Calculated properties

- ordered Sr₀.₂₅Ca₀.₇₅O (Pm3̄m), substitutional iron impurity at the calcium site (FeCa), at the allowed chemical potentials that minimize its formation energy: r2SCAN with HSE06 band edges formation energy at the VBM for charge state +4 -1.48 eV, formation energy at the VBM for charge state +3 -2.03 eV, formation energy at the VBM for charge state +2 -2.00 eV, formation energy at the VBM for charge state +1 -1.07 eV